According to r2SCAN+rVV10, the etch step (*N)2SiF2 + H(g) → (*N)SiF2• + *NH (H• breaking the Si-N back bond, from the N side; once the site has reacted with 1 HF; the site also has a dative bond to *NH2) on β-Si3N4(0001) with 6.0 × 10¹⁴ F/cm² and 6.0 × 10¹⁴ NH/cm² (1.50 nm² cell) has a length of the newly formed N–H bond in the product of 1.02 Å.